Computed values

α-potassium octahydrotriborate, Al substitutional on B (4-fold site), substitution level 1/12 by hybrid DFT (HSE06) -> lattice constant a 5.285 Å, length of lattice vector b 8.026 Å, c-axis lattice parameter 6.192 Å, average distance from the dopant site to its 2 nearest neighbors 1.589 Å, atomic volume change ΔΩ/Ω0 6.344 %
Hf5Si4 (P41212), Ta substitutional on Hf (6-fold site), substitution level 1/20 by hybrid DFT (HSE06) -> substitutional energy -0.06 eV